{"compound": "L12 MgPt3 (311) surface", "system": "t_film = 10.6 Å", "method": "HISS", "average DOS within approximately ±0.2 eV of the Fermi level [states/eV per atom]": 0.510}
{"compound": "HfCoAl (10-10) surface", "space_group": "P-62m", "system": "t_film = 11.8 Å", "method": "PBEsol", "surface energy per unit area [J/m^2]": 2.43}
{"compound": "Hg2ZnSe3", "space_group": "P3m1", "system": "phosphorus replacing selenium (next to 4 Hg), site fraction 1/12", "method": "PBEsol", "theoretical HOMO-LUMO gap [eV]": 0.000}
{"compound": "Ag3Br2Cl2", "space_group": "P-1", "method": "PBEsol", "average DOS within approximately ±0.2 eV of the Fermi level [states/eV per atom]": 0.278, "arithmetic mean of the Voigt and Reuss shear moduli [GPa]": 10.09, "Hill-averaged Young's modulus [GPa]": 27.14, "polycrystalline Poisson's ratio ν (Hill average)": 0.345, "polycrystalline longitudinal elastic wave velocity v_l [km s⁻¹]": 2.763, "polycrystalline transverse sound velocity [km s⁻¹]": 1.343}
{"compound": "Zr2InSn", "space_group": "P4/mmm", "system": "neutral tin-site vacancy, 32-atom simulation cell", "method": "HSE06", "average DOS within approximately ±0.4 eV of the Fermi level [states/eV per atom]": 0.468}
{"compound": "Rb2KTcO4", "space_group": "I-4", "method": "PBEsol", "bulk modulus [GPa]": 31}
{"compound": "Co7Ni2", "space_group": "P-31m", "system": "neutral antisite nickel on the cobalt sublattice (next to 6 Co and 6 Ni), 27-atom supercell, Ni-rich conditions", "method": "r²SCAN", "defect formation enthalpy ΔH_f [eV]": 0.06}
{"compound": "Zr2B (11-20) surface", "space_group": "R3m", "system": "t_film = 4.8 Å", "method": "HSE06", "theoretical energy gap [eV]": 0.00}
{"compound": "Ba2Cu2Cd2S5", "space_group": "C2/m", "method": "HSE06", "lattice parameter a [Å]": 14.68, "b lattice parameter [Å]": 4.119, "unit-cell edge length c [Å]": 9.286, "volumetric mass density [g/cm³]": 5.080, "⟨d_NN⟩ [Å]": 2.533, "conventional unit cell angle β [degrees]": 113.7}
{"compound": "V4Co5Pd", "space_group": "Cm", "method": "PBEsol", "volume [A^3/atom]": 11.5}
{"compound": "Pd5AuInBi", "space_group": "Immm", "method": "PBEsol", "remark": "doubtful", "average DOS within approximately ±0.4 eV of the Fermi level [states/eV per atom]": 0.416}
{"compound": "Cs4Rb2SbBi", "space_group": "P-6m2", "system": "neutral antimony-site vacancy, 32-atom simulation cell", "method": "PBEsol", "average DOS within approximately ±0.4 eV of the Fermi level [states/eV per atom]": 0.407}
{"compound": "Cu2ZnSiO4", "space_group": "C2/m", "system": "fluorine replacing oxygen (4-fold site), site fraction 1/16", "method": "HSE06", "remark": "doubtful: it includes the strain energy of another functional's geometry", "substitution energy E_sub [eV]": 1.17}
{"compound": "Cu2CdSiTe4", "space_group": "Fmm2", "method": "HSEsol", "theoretical energy gap [eV]": 1.25}
{"compound": "chalcopyrite copper gallium telluride", "system": "zirconium replacing copper, site fraction 1/8", "method": "r²SCAN", "remark": "doubtful: the moment doesn't fit the electron count, so bands are partly filled on this k-mesh", "net spin magnetisation per cell [Bohr magnetons]": 2.151, "largest on-site spin moment [Bohr magnetons]": 0.963}
{"compound": "CdZn3S3Te", "space_group": "Cm", "method": "r²SCAN", "effective mass of electrons [m_e]": 0.17}
{"compound": "Ru2Ni3Al5", "space_group": "Cmmm", "method": "vdW-DF3-opt2", "average DOS within approximately ±0.4 eV of the Fermi level [states/eV per atom]": 0.441}
{"compound": "YCoSn (100) surface", "space_group": "Pnma", "system": "t_film = 3.6 Å", "method": "HSE06", "remark": "doubtful: it includes the strain energy of another functional's geometry", "surface energy per unit area [J/m^2]": 1.23}
{"compound": "Cu2CdSiSe2Te2", "space_group": "Fmm2", "system": "silver replacing copper, with 6.25% silver", "method": "HSE06", "lattice parameter a [Å]": 8.395, "b lattice parameter [Å]": 8.523, "unit-cell edge length c [Å]": 11.46, "mean distance between the dopant and its 4 nearest neighbours [Å]": 2.688, "ΔV_atom/V_atom [%]": 0.753}
{"compound": "SrPd4In6 (100) surface", "space_group": "I-42m", "system": "t_film = 10.5 Å", "method": "WC", "electron work function [eV]": 3.93}
{"compound": "Ca3InN3", "space_group": "P6_3/m", "system": "neutral interstitial hydrogen, 28-atom simulation cell", "method": "r²SCAN", "net spin magnetisation per cell [Bohr magnetons]": 0.938, "largest on-site spin moment [Bohr magnetons]": 0.050}
{"compound": "ordered Cs0.2Rb0.8Br (100) surface", "space_group": "Immm", "system": "t_film = 9.8 Å", "method": "vdW-DF-cx", "remark": "doubtful: it includes the strain energy of another functional's geometry", "surface energy per unit area [J/m^2]": 0.27}
{"compound": "Sn4AsTe7", "space_group": "P-3m1", "system": "bromine replacing tellurium (site 4 of 4), site fraction 1/21", "method": "r2SCAN+rVV10", "average DOS within approximately ±0.4 eV of the Fermi level [states/eV per atom]": 0.386}
{"compound": "Cd2HgSe2Te (11-20) surface", "space_group": "P3m1", "system": "t_film = 6.6 Å", "method": "HSE06", "theoretical energy gap [eV]": 1.99}